Computed values

With B1WC, we obtain for Li$_{4}$Tl$_{2}$Al$_{2}$Se$_{3}$S$_{5}$ (P1) (remark: doubtful: it includes the strain energy of another functional's geometry) an energy of mixing ΔE$_{mix}$ (reference states: Li$_{2}$TlAlSe$_{4}$ and Li$_{2}$TlAlS$_{4}$, both in space group I-4) of 3.053 meV atom⁻¹.